LiLuMo3O8 [P63mc], temperature: 300 | Boltzmann equation in r2SCAN+U | mean lattice thermal conductivity in r2SCAN+U at 300 K 7.40 W/(m K) | lattice thermal conductivity in its worst direction at 300 K by the Boltzmann equation in r2SCAN+U 5.23 W/(m K) | ratio of the best direction's lattice thermal conductivity to the worst's at 300 K by the Boltzmann equation in r2SCAN+U 1.62 | mean width of the phonons, as a share of their frequency, at 300 K by the Boltzmann equation in r2SCAN+U 1.18 % | share of the lattice thermal conductivity that is tunnelling between modes at 300 K by the Boltzmann equation in r2SCAN+U 3.61 %
CuPtO2 [Pmna], temperature: 300 | Boltzmann equation in r2SCAN+U (remark: without scattering by spins) | mean lattice thermal conductivity in r2SCAN+U at 300 K 51.7 W/(m K) | lattice thermal conductivity in its worst direction at 300 K by the Boltzmann equation in r2SCAN+U 42.03 W/(m K) | ratio of the best direction's lattice thermal conductivity to the worst's at 300 K by the Boltzmann equation in r2SCAN+U 1.37
HgNiO2 [R-3m], temperature: 300 | Boltzmann equation in r2SCAN+U (remark: without scattering by spins) | mean lattice thermal conductivity in r2SCAN+U at 300 K 21.4 W/(m K) | lattice thermal conductivity in its worst direction at 300 K by the Boltzmann equation in r2SCAN+U 17.25 W/(m K) | ratio of the best direction's lattice thermal conductivity to the worst's at 300 K by the Boltzmann equation in r2SCAN+U 1.71
SmVO4 (samarium orthovanadate) [P21/c], temperature: 300 | Boltzmann equation in r2SCAN+U | mean lattice thermal conductivity in r2SCAN+U at 300 K 2.33 W/(m K) | lattice thermal conductivity in its worst direction at 300 K by the Boltzmann equation in r2SCAN+U 2.08 W/(m K) | ratio of the best direction's lattice thermal conductivity to the worst's at 300 K by the Boltzmann equation in r2SCAN+U 1.23 | mean width of the phonons, as a share of their frequency, in r2SCAN+U at 300 K 3.2 % | share of the lattice thermal conductivity that is tunnelling between modes at 300 K by the Boltzmann equation in r2SCAN+U 19.74 %
CuBeCoO3 [R3m], temperature: 300 | Boltzmann equation in r2SCAN+U | mean lattice thermal conductivity in r2SCAN+U at 300 K 100.9 W/(m K) | lattice thermal conductivity in its worst direction at 300 K by the Boltzmann equation in r2SCAN+U 72.26 W/(m K) | ratio of the best direction's lattice thermal conductivity to the worst's at 300 K by the Boltzmann equation in r2SCAN+U 1.59 | mean width of the phonons, as a share of their frequency, at 300 K by the Boltzmann equation in r2SCAN+U 0.77 % | share of the lattice thermal conductivity that is tunnelling between modes at 300 K by the Boltzmann equation in r2SCAN+U 0.07 %
normal spinel dimagnesium titanate, temperature: 300 | Boltzmann equation in r2SCAN+U | mean lattice thermal conductivity in r2SCAN+U at 300 K 28.5 W/(m K) | lattice thermal conductivity in its worst direction at 300 K by the Boltzmann equation in r2SCAN+U 28.50 W/(m K) | ratio of the best direction's lattice thermal conductivity to the worst's at 300 K by the Boltzmann equation in r2SCAN+U 1.00 | mean width of the phonons, as a share of their frequency, at 300 K by the Boltzmann equation in r2SCAN+U 0.92 % | share of the lattice thermal conductivity that is tunnelling between modes at 300 K by the Boltzmann equation in r2SCAN+U 2.54 %
MgVO2 [R-3m], temperature: 300 | Boltzmann equation in r2SCAN+U (remark: without scattering by spins) | mean lattice thermal conductivity in r2SCAN+U at 300 K 30.9 W/(m K) | lattice thermal conductivity in its worst direction at 300 K by the Boltzmann equation in r2SCAN+U 29.99 W/(m K) | ratio of the best direction's lattice thermal conductivity to the worst's at 300 K by the Boltzmann equation in r2SCAN+U 1.09
NiRu(BO3)2 [R-3], temperature: 300 | Boltzmann equation in r2SCAN+U (remark: without scattering by spins) | mean lattice thermal conductivity in r2SCAN+U at 300 K 17.7 W/(m K) | lattice thermal conductivity in its worst direction at 300 K by the Boltzmann equation in r2SCAN+U 14.53 W/(m K) | ratio of the best direction's lattice thermal conductivity to the worst's at 300 K by the Boltzmann equation in r2SCAN+U 1.33